evGW@r2SCAN run on In5GaN6 [P31m] finished: computed band-gap energy = 0.39 eV
rSCAN run on CuAgBr₆ [R3̄] finished: computed band-gap energy = 0.00 eV
TASK run on zincblende GaP [F4̄3m] finished: computed band-gap energy = 2.35 eV; vs experiment: band gap = 2.26 eV (cubic, 300 K)
r²SCAN run on PtCs₂F₂Br₂ [Pmm2] finished: computed band-gap energy = 2.20 eV